We ran SevenNet-l3i5 (machine-learned potential) on chalcopyrite copper aluminum telluride and found that its lowest zone-centre optic mode frequency (negative when imaginary) is 57.35 cm⁻¹.
We ran r2SCAN on Mg<sub>2</sub>ZnO<sub>3</sub> (P-3m1) ([0001] axis strained by +1.6%, remaining dimensions unchanged) and found that its lowest zone-centre optic mode frequency (negative when imaginary) is 133.3 cm⁻¹, its direction-averaged optical dielectric constant is 3.478, its orientationally averaged refractive index in the long-wavelength limit is 1.865 and its Δn (n<sub>e</sub> − n<sub>o</sub>) is -0.009.
We ran MACE-MPA-0 (machine-learned potential) on breithauptite (nickel monoantimonide) (-1% [0001] uniaxial strain) and found that its lowest zone-centre optic mode frequency (negative when imaginary) is 122.2 cm⁻¹.
When SrAu<sub>2</sub>Se<sub>4</sub> (I4<sub>1</sub>/a) is calculated with SevenNet-0 (machine-learned potential), the lowest zone-centre optic mode frequency (negative when imaginary) is 10.25 cm⁻¹.
When BaB6 (Pm-3m) is calculated with PBEsol, the lowest zone-centre optic mode frequency (negative when imaginary) is 185.2 cm⁻¹.
We ran PBE on SrAl<sub>2</sub>TiO<sub>6</sub> (R32) and found that its lowest zone-centre optic mode frequency (negative when imaginary) is -317.4 cm⁻¹.
When MgGeN2 (P3m1) is calculated with PBE, the lowest zone-centre optic mode frequency (negative when imaginary) is 158.1 cm⁻¹.
We ran PBE on KTaO3 (Pm-3m) (-2% biaxial strain in the (001) plane) and found that its lowest zone-centre optic mode frequency (negative when imaginary) is -157.0 cm⁻¹.
We ran AM05 on α-trilithium nitride (+0.5% isotropic strain within the (0001) plane) and found that its lowest zone-centre optic mode frequency (negative when imaginary) is -71.49 cm⁻¹.
We ran MACE-MPA-0 (machine-learned potential) on Cd4SSeTe2 (Pm) (pressurized to 1 GPa) and found that its lowest zone-centre optic mode frequency (negative when imaginary) is 26.92 cm⁻¹.
We ran vdW-DF-C09 on α-titanium and found that its lowest zone-centre optic mode frequency (negative when imaginary) is 126.7 cm⁻¹.
When Fe<sub>2</sub>IrNi (P4/mmm) is calculated with PET-OMat-S (machine-learned potential), the lowest zone-centre optic mode frequency (negative when imaginary) is 76.80 cm⁻¹.
We ran PBE on RuAl<sub>2</sub> (I4/mmm) (-1% isotropic strain within the (001) plane) and found that its lowest zone-centre optic mode frequency (negative when imaginary) is 248.1 cm⁻¹.
When germanium(IV) sulfide (Pa-3) (in the unit cell of SnS<sub>2</sub>) is calculated with optB88-vdW, the lowest zone-centre optic mode frequency (negative when imaginary) is -80.74 cm⁻¹.
When Ni<sub>4</sub>Ge<sub>3</sub>Si<sub>3</sub> (P-6m2) is calculated with SevenNet-l3i5 (machine-learned potential), the lowest zone-centre optic mode frequency (negative when imaginary) is 68.63 cm⁻¹.
When FePt4Ni3 (P4mm) is calculated with EAM (force field), the lowest zone-centre optic mode frequency (negative when imaginary) is 90.34 cm⁻¹.
We ran LDA on YScN2 (I41/amd) and found that its lowest zone-centre optic mode frequency (negative when imaginary) is 40.72 cm⁻¹.
We ran PBEsol on SiC2 (P-3m1) (+1% biaxial strain in the (0001) plane, other dimensions held) and found that its lowest zone-centre optic mode frequency (negative when imaginary) is 199.4 cm⁻¹.
When Ti<sub>2</sub>V<sub>2</sub>Si<sub>3</sub>Sn (Pm) is calculated with PET-OMat-S (machine-learned potential), the lowest zone-centre optic mode frequency (negative when imaginary) is 112.4 cm⁻¹.
When In<sub>5</sub>AlP<sub>6</sub> (P3m1) is calculated with GFN1-xTB (tight binding), the lowest zone-centre optic mode frequency (negative when imaginary) is 30.33 cm⁻¹.
When ScSbSeTe<sub>2</sub> (R3m) is calculated with LDA, the lowest zone-centre optic mode frequency (negative when imaginary) is 46.78 cm⁻¹.
When PbSnS<sub>2</sub> (Pmm2) is calculated with PBE, the lowest zone-centre optic mode frequency (negative when imaginary) is -92.28 cm⁻¹.
We ran PBE+D3(BJ) on cadmium(II) chloride (R-3m) (-1% isotropic strain within the (0001) plane) and found that its lowest zone-centre optic mode frequency (negative when imaginary) is 127.6 cm⁻¹, its direction-averaged optical dielectric constant is 3.479, its orientationally averaged refractive index in the long-wavelength limit is 1.865 and its Δn (n<sub>e</sub> − n<sub>o</sub>) is -0.158. Experiment gives unstrained CdCl2 (R-3m) a refractive index of 1.714 (at 589 nm, least principal value).
We ran r2SCAN+rVV10 on WMoSe<sub>4</sub> (P-6m2) and found that its lowest zone-centre optic mode frequency (negative when imaginary) is 23.37 cm⁻¹.
When WMoO<sub>6</sub> (Amm2) (-2% isotropic strain within the (001) plane) is calculated with CHGNet 0.3.0 (machine-learned potential), the lowest zone-centre optic mode frequency (negative when imaginary) is 56.42 cm⁻¹.
When hexagonal close-packed nickel is calculated with PBEsol, the lowest zone-centre optic mode frequency (negative when imaginary) is 142.3 cm⁻¹.
We ran GFN1-xTB (tight binding) on a sheet of WSSe (+2% biaxial strain in its plane) and found that its lowest zone-centre optic mode frequency (negative when imaginary) is 207.8 cm⁻¹.
We ran PBEsol on Ti3C2Ge (P63/mmc) (+0.75% biaxial strain in the (0001) plane) and found that its lowest zone-centre optic mode frequency (negative when imaginary) is 85.30 cm⁻¹.
When beta-BaCu<sub>2</sub>S<sub>2</sub> (+2% [100] uniaxial strain) is calculated with r2SCAN, the lowest zone-centre optic mode frequency (negative when imaginary) is 61.30 cm⁻¹.
We ran PBEsol on MnCoF<sub>2</sub>Cl<sub>2</sub> (Cmmm) and found that its lowest zone-centre optic mode frequency (negative when imaginary) is 48.56 cm⁻¹.
We ran MACE-MPA-0+D3(BJ) (machine-learned potential) on LaAlNb<sub>2</sub>O<sub>8</sub> (C2) and found that its lowest zone-centre optic mode frequency (negative when imaginary) is 88.37 cm⁻¹.
When Fe<sub>5</sub>Co<sub>2</sub> (C2/m) is calculated with MACE-MPA-0 (machine-learned potential), the lowest zone-centre optic mode frequency (negative when imaginary) is 155.3 cm⁻¹.